Calculated properties

At the r²SCAN level, ordered Cd0.75Hg0.25S (space group R3m) (+1% biaxial strain in the (11-20) plane) shows a unit cell dimension c of 41.22 Å, a crystallographic density D_x of 5.343 g/cc, an average nearest-neighbor distance of 2.558 Å, a minimum first-shell coordination distance d_min of Hg of 2.569 Å, a maximum first-shell bond length around mercury of 2.576 Å and an out-of-plane strain ε_⊥ for the (11-20) orientation of -1.037 %.

At the PET-OMAD-S (machine-learned potential) level, V2Ir3Hg (space group P4/mmm) shows a formation energy per atom of -0.3 eV atom⁻¹.

According to HSEsol, C10H8Cl2CuI2N2 (space group P-1) has a computed E_g of 2.9 eV.

At the SevenNet-0 (machine-learned potential) level, La4Au3Zn (space group Pmm2) shows a formation energy per atom of -0.7 eV atom⁻¹.